DFT results

According to HISS, an In vacancy near the interface of Al2O3 on cation-terminated In0.5Ga0.5As(001) (6.4 Å into the In0.5Ga0.5As from interface 2, the lower cation-terminated (001) face of In0.5Ga0.5As against Al2O3, at a site bonded to 4 As) (remark: one site in one model; a metastable level in HSE06; the same calculation in HSE06 missed its lab check) has a Fermi level position above the In₀.₅Ga₀.₅As VBM where the stable charge state changes between -1 and -2 of 0.41 eV.